Calculated properties

Task: estimate the r2SCAN+rVV10 result for cubic ZnNiTe in F-43m.
Answer: E_form -0.2 eV per atom

Q: What does vdW-DF-cx give for SrCu in P63/mmc?
A: The E_form is -0.1 eV per atom.

Task: estimate the r²SCAN result for orthorhombic Na3Pb2La3Se8 in C222.
Answer: E_form -1.7 eV per atom

Task: estimate the r²SCAN result for orthorhombic Ni2Si3P5 in Imm2.
Answer: E_form -0.3 eV per atom

Q: What does r2SCAN+rVV10 give for hexagonal CsCdSb in P6_3/mmc?
A: The E_form is -0.5 eV per atom.

Q: What does r2SCAN+rVV10 give for rhombohedral LiBeP in R-3m?
A: The E_form is -0.6 eV per atom.

Task: estimate the vdW-DF3-opt2 result for rhombohedral KCdI3 in R3c.
Answer: E_form -0.9 eV per atom

Q: What does r2SCAN+rVV10 give for NaPbSbS3 in Cm?
A: The E_form is -0.7 eV per atom.

Task: estimate the r²SCAN result for orthorhombic TlP2ON3 in Ima2.
Answer: E_form -0.8 eV per atom

Task: estimate the GGA-PBEsol result for cubic TcRuAl2 in Fm-3m.
Answer: E_form -0.4 eV per atom

Task: estimate the r2SCAN+rVV10 result for cubic Cs6HgBi2 in Fm-3m.
Answer: E_form -0.2 eV per atom

Q: What does r²SCAN give for trigonal LiScS2 in P3m1?
A: The E_form is -2.0 eV per atom.

Q: What does r2SCAN+rVV10 give for tetragonal BiZnF6 in P4/m?
A: The E_form is -2.3 eV per atom.

Q: What does r²SCAN give for TlLuS2 in R-3m?
A: The E_form is -1.7 eV per atom.

Task: estimate the GGA-PBEsol result for cubic ordered LiHg0.5Cd0.5 in F-43m.
Answer: E_form -0.3 eV per atom

Task: estimate the r²SCAN result for hexagonal CaPt3Au2 in P6/mmm.
Answer: E_form -0.5 eV per atom

Q: What does r2SCAN+rVV10 give for hexagonal Nb3AsTe3 in P6_3/m?
A: The E_form is -0.6 eV per atom.

Task: estimate the r²SCAN result for rhombohedral Na5Sr4Ta7O24 in R3.
Answer: E_form -3.0 eV per atom

Q: What does GGA-PBEsol give for rhombohedral NaYO2 in R-3m?
A: The E_form is -2.9 eV per atom.

Q: What does r²SCAN give for orthorhombic Ca2Pd in Pnma?
A: The E_form is -0.5 eV per atom.

Q: What does r2SCAN+rVV10 give for triclinic NbSeS3 in P1?
A: The E_form is -0.7 eV per atom.

Task: estimate the r2SCAN+rVV10 result for Ruddlesden–Popper Cs2PbI2Cl2.
Answer: E_form -1.7 eV per atom

Task: estimate the r²SCAN result for Pd3InH in Pm-3m.
Answer: E_form -0.5 eV per atom

Task: estimate the HSE result for cubic PbHfO3 in Pm-3m.
Answer: E_form -2.5 eV per atom